DFT results

Compound	Symmetry	Case	Method	Formation energy [eV/atom]
Al4Ag5	I4/mmm	-	PET-MAD-S 1.6 (machine-learned potential)	-0.01
TiNb4Se8Te2	P3m1	-	r2SCAN+rVV10	-0.93
AgRbF6	R-3	-	DFT (PBEsol)	-1.39
VSnF5	Immm	FM ordering	DFT (PBEsol)	-2.54